Calculated properties

crystal	symmetry	system	functional	remark	result	experimental value
Sc2TiSiO7	Cm	(010) face, film 13.2 angstroms in thickness	rigid-ion Morse (force field)	-	surface energy γ 1.51 J/m2	-
LaNiBP	P4/nmm	-	DFT-PBEsol	-	formation enthalpy -0.75 eV atom⁻¹	-
ordered Ba0.5Sr0.5Hf3O6	R3m	-	DFT-PBEsol	doubtful: it includes the strain energy of another functional's geometry	E_mix (ref. BaHf3O6 and SrHf3O6, both R3m) -1.590 meV atom⁻¹	-
Ni3Fe	I4/mmm	Cu_Fe, dopant: Cu, 12.5%	DFT-PBEsol	-	a 3.488 Å; c-axis lattice parameter 6.963 Å; average nearest-neighbor distance at the 12-coordinate dopant site 2.478 Å; relative change in volume per atom 0.035 %	-
ordered Ga0.5Al0.5As	P3m1	(11-20) face, film 12.0 angstroms in thickness	DFT-r2SCAN	-	surface energy γ 0.71 J/m2	-
InAgTe2	P-421m	(100) surface, 11.0 Å film	DFT-PBEsol	-	electron affinity 4.67 eV	-
ordered W0.5Mo0.5Te2	Pmn21	-	r²SCAN+rVV10	-	near-Fermi-level density of states (DOS, window half-width ≈ 0.4 eV) 0.249 states/eV per atom	-
ordered Mg0.5Zn0.5O	R-3m	(11-20) face, film 4.5 angstroms in thickness	PBE+D3	-	electron affinity 4.47 eV	-
Pb4SnS5	I4/mmm	(100) face, film 6.3 angstroms in thickness	DFT-PBE	-	work function Φ 3.89 eV	-
rock-salt ZrN	Fm-3m	(001) surface, 9.1 Å film	DFT-r2SCAN	-	work function Φ 1.95 eV	ZrN (Fm-3m): work function 3.9 eV
Ca3Ag3AsP2	P-6	-	SevenNet-0 (machine-learned potential)	-	average volume per atom 20.7 A^3/atom	-
PbSiGe2	P-4m2	-	DFT-PBEsol	-	near-Fermi-level density of states (DOS, window half-width ≈ 0.4 eV) 0.119 states/eV per atom	-
Hf5TiC6	C2/m	(100) face, film 14.5 angstroms in thickness	PET-MAD-S 1.6 (machine-learned potential)	-	surface energy γ 3.76 J/m2	-
Zn6Te4SSe	P-4m2	-	DFT (LDA)	-	reciprocal of the direction-averaged inverse hole effective mass 0.196 m0; E_mix (ref. Zn6S5Se and Zn6Te5Se, both P-4m2) 27.40 meV atom⁻¹	-
Mg2ZnO3	Immm	(001) face, film 9.1 angstroms in thickness	WC	-	calculated smallest direct gap 1.460 eV	-
ordered NiCl1.5Br0.5	C2/m	atomically thin sheet, number of layers: 1	DFT (LDA)	-	reciprocal of the direction-averaged inverse hole effective mass 0.755 m0; maximum local spin moment 1.376 Bohr magnetons	-